| Compound | Case | Functional | Remark | Result |
|---|---|---|---|---|
| reconstructed, initially unterminated m-HfO2(001) with S substituting for O (0.9 per nm²) | recoil ejection of Hf from the surface, kick along the outward normal to Hf, 5 Hf-O and 1 Hf-S bonds to the surface, 0.88 Å below the highest atom, 1.06 nm² cell at 0 K | PBEsol on r2SCAN geometries | not checked against measurements | frozen-atom removal energy (to take neutral Hf far away with every atom frozen) 23.46 eV |
| H/Si(110) (initially one H atop each surface Si) with 2.4 × 10¹⁴ cm⁻² of added HF | recoil ejection of H from the surface, momentum imparted along the outward normal to H lying 0.70 Å below the uppermost atom and held to the surface by 1 H-Si bond, 1.25 nm² surface cell at 0 K | r²SCAN | this method missed its lab check on differences between elements' cohesive energies | frozen-atom removal energy (to take neutral H far away with every atom frozen) 3.64 eV |